When aqueous [Cr(SO4)2(H2O)4]⁻ (octahedral, quartet, ligand bound by 2 sulfuryl O; ligand, in any protonation state: sulfate) is calculated with ωB97M-V/SMD//B3LYP-D4 with no outer waters, the IAO partial charge of Cr is 1.54 e, the mean IAO partial charge per coordinated SO₄ is -1.51 e, the average IAO charge per water ligand is 0.12 e, the max q_IAO(H) is 0.439 e and the atomic spin population of chromium is 2.92.